Simulation summary

formula, space group, system, method, calculated minimum direct band gap [eV], expt.
Zn2In2O5, P63/mmc, +3% biaxial strain in the (0001) plane, PBEsol, 0.727, -
AlInO3, R-3c, +2% biaxial strain in the (0001) plane, TPSS, 1.738, -
Ge2TeSe, -, "sheet, +2% uniaxial strain along a shortest lattice vector", HSE06@PBE, 1.235, -
Tl2SnCl6, Fm-3m, -2.4% biaxial strain in the (001) plane, PBEsol0, 4.230, -
GeTe, -, "nanosheet, -3% biaxial strain in its plane", HSE06@PBE, 0.510, -
HgBr2, -, nanosheet, LDA, 2.029, -
AlB5N4P2, Cm, -, PBE0@PBE, 2.926, -
HfSiO4, Cmmm, -, PBE, 1.976, -
PtSe2, -, "nanosheet, +3% biaxial strain in its plane", PBE+SOC, 1.188, -
Al2GeSiO7, Cm, "+1% biaxial strain in the (001) plane, other dimensions held", PBE, 3.384, -
KLiTa2O6, R32, at 4 GPa, PBE, 2.726, -
SnSi4C5, I-4, -, PBEsol, 2.054, -
ZnSnP2, I-42d, on the lattice of ZnGeP2, LAK, 1.605, "unstrained ZnSnP2 (I-42d): band gap = 1.66 eV (298 K, direct)"
ordered CdS0.6Se0.4, R3m, "+1.5% uniaxial strain along [0001], other dimensions held", PBEsol, 0.512, -
rock-salt SnTe, Fm-3m, on the lattice of PbTe, HSE06, 0.335, "unstrained SnTe (NaCl type, Fm-3m): band gap = 0.18 eV (300 K)"
elpasolite Cs2LiLaCl6, Fm-3m, at 1.5 GPa, HSE03, 6.084, -
InSc3N4, P-6m2, -, HSE06, 2.391, -
Sr3MgPtO6, R-3c, -, MS2, 3.020, -
ZnGa2O4, -, nanosheet, HSE06, 2.321, -
YSc5N6, Pmmm, -3% biaxial strain in the (001) plane, mBJ, 0.768, -
ordered ZnS0.5Te0.5, P-4m2, -, LDA, 0.686, -
ScTlSe2, R-3m, -2.4% uniaxial strain along [0001], r2SCAN, 1.198, -
AsI3, P63, on the lattice of PI3, rev-vdW-DF2, 1.701, -
In2GaAlAs2P2, Pmm2, +3% shear strain between [100] and [010], HSE06@PBE, 1.583, -